[LAK on r²SCAN geometries] InGaZnO4 in the amorphous state, Zn atom (bonded to 4 O; 2.79 Å from the defect) at interstitial H (charge -1; as a hydroxyl; nearest metals Zn at 2.3 Å, Ga at 2.5 Å, Zn at 2.8 Å, Ga at 2.9 Å and Ga at 3.2 Å) (remark: such values missed their lab check; a learned potential made the glass; it may ionize in a larger cell; metals trap two of the electrons, and in HSE06 such forms are almost never as stable as charge +1; includes a lasting rearrangement of the glass): quadrupole coupling C_Q of ⁶⁷Zn = -18.5 MHz
[DFT (r2SCAN)] a-In–Ga–Zn–O with cation ratio In:Ga:Zn = 1:1:2, Zn atom (bonded to 5 O; to 4 O without the defect; 2.92 Å from the defect) at interstitial H (charge +1; as a hydroxyl; nearest metals Zn at 2.5 Å, Zn at 2.6 Å, Zn at 2.6 Å, Zn at 2.9 Å and Zn at 3.0 Å) (remark: such values missed their lab check; a learned potential made the glass; includes a lasting rearrangement of the glass): quadrupole coupling C_Q of ⁶⁷Zn = -19.1 MHz, field-gradient asymmetry η = 0.67
[DFT (r2SCAN)] a-In–Ga–Zn–O with cation ratio In:Ga:Zn = 1:3:6, Zn atom (bonded to 4 O; 3.87 Å from the defect) at an O vacancy holding two H (charge +2; as one H on metal and a hydroxyl; the missing O was bonded to 1 Ga and 3 Zn; nearest metals Ga at 1.7 Å, Zn at 2.0 Å, Zn at 2.1 Å, Zn at 2.4 Å and Ga at 3.3 Å) (remark: such values missed their lab check; a learned potential made the glass; includes a lasting rearrangement of the glass): quadrupole coupling C_Q of ⁶⁷Zn = -25.7 MHz, field-gradient asymmetry η = 0.84
[LAK on r²SCAN geometries] amorphous In-Ga-Zn oxide (In:Ga:Zn = 5:1:6), Zn atom (with a share of the trapped electrons; neighbours O at 1.93, 2.03 and 2.08 Å; nearest metal In at 2.59 Å; 4.19 Å from the defect) at interstitial H (charge -1; as a hydroxyl; nearest metals In at 2.6 Å, Zn at 2.6 Å, In at 2.7 Å, Zn at 2.7 Å and In at 2.8 Å) (remark: such values missed their lab check; a learned potential made the glass; the structure isn't a minimum in HSE06; it may ionize in a larger cell; metals trap two of the electrons, and in HSE06 such forms are almost never as stable as charge +1): quadrupole coupling C_Q of ⁶⁷Zn = 13.4 MHz, field-gradient asymmetry η = 0.79